the (30-31) symmetric tilt grain boundary about the [1-210] axis in hcp Os was studied in LAK + Landauer transport (remark: the same calculation in r2SCAN missed its lab check), where its area-specific resistance equals 1.17 fΩ m², its R̄ equals 57.0 % and its ballistic Landauer conductance per unit area equals 0.4864 ×10¹⁵ S/m².
Within LAK + Landauer transport, the Σ5(310)[001] symmetric tilt GB in fcc Ir (remark: the same calculation in r2SCAN missed its lab check) is found to have an area-specific resistance of 0.822 fΩ m², a R̄ of 62.4 % and a ballistic Landauer conductance per unit area of 0.7586 ×10¹⁵ S/m².
Within PBEsol + Landauer transport, the Σ61 (650)[001] symmetric tilt grain boundary in fcc Al (remark: the same calculation in r2SCAN missed its lab check) is found to have an area-specific resistance of 0.228 fΩ m², a R̄ of 24.9 % and a ballistic Landauer conductance per unit area of 1.093 ×10¹⁵ S/m².
the Mo (bcc)/OsAl (CsCl prototype) junction with both layers (110)-oriented (layers bottom-up, 4:2 surface cells, max. strain 2.6%, close-packed directions parallel) was studied in PBEsol + spin-orbit coupling + Landauer transport (remark: the same calculation in r2SCAN missed its lab check on sharp joins of pure metals; an idealized interface), where its area-specific resistance equals 2.71 fΩ m², its mean electron reflectance for upward incidence from the lower Mo equals 77.3 %, its R̄ for electrons incident from the upper OsAl equals 75.9 % and its ballistic Landauer conductance per unit area equals 0.2832 ×10¹⁵ S/m².
Within PBEsol + Landauer transport, the N-terminated rock-salt TaN(111) / bcc Mo(110) junction (listed from the bottom up, matched at 5:6 surface cells, strained by up to 0.7%, each crystal's close-packed rows turned from the last one's by 19°) (remark: the same calculation in r2SCAN missed its lab check on sharp joins of pure metals; an idealized interface) is found to have an area-specific resistance of 1.62 fΩ m², an avg. electron reflectance as seen from the bottom TaN side of 74.5 %, a 1 − T̄ for electrons incident from the upper Mo (T̄ = mean transmission probability) of 64.5 % and a ballistic Landauer conductance per unit area of 0.4299 ×10¹⁵ S/m².
Within LAK + Landauer transport, the (21-32) TB in MoP (WC structure) (remark: the same calculation in r2SCAN missed its lab check on pure metals' clean boundaries) is found to have an area-specific resistance of 2.44 fΩ m², a R̄ of 61.3 % and a ballistic Landauer conductance per unit area of 0.2514 ×10¹⁵ S/m².
the fcc Rh(111) – a-TaN – fcc Rh(111) junction, a-TaN melt-quenched and about 20 Å thick (mean of 3 small samples, listed from the bottom up, close-packed rows parallel, the two leads twinned) was studied in r²SCAN + Landauer transport (remark: this method missed its lab check on sharp joins of pure metals; a learned potential made the glass; it has moments that may be an artifact), where its area-specific resistance equals 9.27 fΩ m².
the asymmetric 27.8° grain boundary (2 -8 7)/(-10 4 1) (Σ13) in fluorite NiSi2 was studied in PBEsol + Landauer transport (remark: the same calculation in r2SCAN missed its lab check on pure metals' clean boundaries; may not be converged), where its area-specific resistance equals 3.45 fΩ m², its ⟨R⟩ for electrons impinging from the (2 -8 7) grain equals 67.3 %, its ⟨R⟩ for electrons impinging from the (-10 4 1) grain equals 65.9 % and its ballistic Landauer conductance per unit area equals 0.1929 ×10¹⁵ S/m².
the Σ15 (5-12)[11-2] symmetric tilt grain boundary in bcc W was studied in PBEsol + Landauer transport (remark: the same calculation in r2SCAN missed its lab check), where its area-specific resistance equals 1.27 fΩ m², its R̄ equals 54.5 % and its ballistic Landauer conductance per unit area equals 0.4289 ×10¹⁵ S/m².
Within r²SCAN + Landauer transport, the asymmetric 52.2° grain boundary (5 -11 3)/(-5 -9 7) (Σ31) in fluorite CoSi2 (remark: this method missed its lab check on pure metals' clean boundaries; may depend on the cell's size) is found to have an area-specific resistance of 2.23 fΩ m², a ⟨R⟩ for electrons impinging from the (5 -11 3) grain of 64.1 %, a ⟨R⟩ for electrons impinging from the (-5 -9 7) grain of 64.8 % and a ballistic Landauer conductance per unit area of 0.2889 ×10¹⁵ S/m².
Within PBEsol + Landauer transport, the Σ37 (743)[-111] symmetric tilt grain boundary in bcc Nb (remark: the same calculation in r2SCAN missed its lab check; may depend on the cell's size) is found to have an area-specific resistance of 0.531 fΩ m², a R̄ of 50.2 % and a ballistic Landauer conductance per unit area of 0.9452 ×10¹⁵ S/m².
Within PBEsol + Landauer transport, the Σ57 (227)[1-10] symmetric tilt grain boundary in fcc Cu (remark: the same calculation in r2SCAN missed its lab check; a lower structure may exist) is found to have an area-specific resistance of 0.0961 fΩ m², a R̄ of 9.85 % and a ballistic Landauer conductance per unit area of 1.025 ×10¹⁵ S/m².